Calculations on ordered CrS1.5Se0.5 (space group No. 156) (at 2 GPa) with LDA+U (remark: without LO-TO splitting) yield a highest zone-center phonon of 521 cm⁻¹.